HSE06 gives interstitial H near the interface of pseudomorphic Si on Si0.75Ge0.25(001) (1.3 Å into Si from interface 1, 2 Si bonds at q = +1, 1 Si bonds at q = -1) (remark: one site in one model; a metastable level; this method missed its lab check) a trap energy E_T − E_V for the +1/0 transition, with respect to the Si0.75Ge0.25 valence band of 0.70 eV, a trap depth below the Si0.75Ge0.25 conduction band edge, +1/0 transition of 0.31 eV, a trap energy E_T − E_V for the +1/0 transition, referenced to the Si valence band of 0.87 eV, a depth of the (+1/0) transition level below the Si conduction band edge of 0.12 eV, a trap energy E_T − E_V for the 0/-1 transition, with respect to the Si0.75Ge0.25 valence band of 0.46 eV and a trap depth below the Si0.75Ge0.25 conduction band edge, 0/-1 transition of 0.54 eV.
TASK predicts that an O vacancy with added H near the interface of HfO2/SiO2 on Si0.75Ge0.25(001) strained to Si (at a depth of 0.1 Å in a-SiO2 from interface 1, its boundary with the upper Si0.75Ge0.25(001) surface) (remark: one site in one model; a metastable level in HSE06; the same calculation in HSE06 missed its lab check) has a trap energy E_T − E_V for the +1/0 transition, with respect to the Si0.75Ge0.25 valence band of 0.55 eV and a trap energy E_T − E_V for the 0/-1 transition, with respect to the Si0.75Ge0.25 valence band of 0.27 eV.